Simulation summary

cubic ZrRu(110)/cubic HoTe(100); r2SCAN+rVV10; interface separation energy 2.01 J m⁻²; minimum interfacial distance 2.63 Å; contact potential difference 0.95 eV
crystalline Ta electrode on amorphous HfSiO₄, with 4.5 interfacial O atoms per nm²; r2SCAN with HSE06 band edges (remark: a learned potential made the glass; doubtful); hole barrier height 4.561 eV
rhombohedral YOF(011̄2)/scheelite-type SrZnF₄(112); r2SCAN+rVV10; interface separation energy 1.58 J m⁻²; minimum interfacial distance 1.92 Å; interface dipole 0.32 eV
Si0.25Ge0.75/Si on Si0.25Ge0.75(001); HSE06 + SOC; conduction band offset ΔE_c (positive if lower in Si₀.₂₅Ge₀.₇₅) -0.693 eV; valence band offset ΔE_v (positive if lower in Si) 0.395 eV; computed band gap of Si₀.₂₅Ge₀.₇₅ 0.925 eV; computed band gap of Si 0.627 eV
amorphous SiO₂/Al₀.₂₅Ga₀.₇₅N(0001); r2SCAN with dielectric-dependent hybrid r2SCAN band edges (remark: a learned potential made the glass; this method missed its lab check); hole barrier height 1.92 eV; E_c(SiO₂) − E_v(Al₀.₂₅Ga₀.₇₅N) 7.74 eV
2D heterostructure MgAl₂S₄/Mo₀.₅W₀.₅S₂; r2SCAN+rVV10 with HSE06 band edges (remark: this method failed a lab check: barrier for holes); valence band offset ΔE_v (positive if lower in MgAl₂S₄) -0.091 eV
BaSi/3C-SiC(001) metal-semiconductor junction; r2SCAN with HSE06 band edges (remark: this method failed its lab check); electron barrier height 0.35 eV; hole barrier height 1.87 eV
hexagonal Ru(101̄1) on orthorhombic AlInN₂(010) [wurtzite (10-10)]; r2SCAN+rVV10 with HSE06 band edges (remark: this method failed a lab check: a barrier's change between two metals on one substrate); electron barrier height 0.48 eV; hole barrier height 2.04 eV
Mo₃Cu electrode on amorphous ZrO₂; r2SCAN (remark: a learned potential made the glass); Φ_m,vac (separated metal slab) 4.141 eV; unrelaxed work of adhesion 2.344 J m⁻²
substitutional Sn on the Si site at the C54-TiSi₂(010)/Si(001) interface, sheet concentration of 0.67×10¹⁴ atoms/cm²; r2SCAN (remark: the contact is strongly strained; an idealized interface; this method failed its lab check); energy of segregation from the silicon interior to the interface -0.49 eV; interface segregation energy relative to bulk C54-TiSi₂ -0.86 eV
Y₃Au₂/Si(110) metal-semiconductor junction; r2SCAN with HSE06 band edges (remark: this method failed its lab check); electron barrier height 0.47 eV; hole barrier height 0.65 eV
Pt(001) bonded to MgTiO₃(0001) (ilmenite type); r2SCAN+rVV10 (remark: this method failed a lab check: a work of adhesion's change between two substrates); work of interfacial separation per unit area 1.05 J m⁻²; work of adhesion (limited to the metal's work of cohesion) 1.05 J m⁻²; contact angle 126 °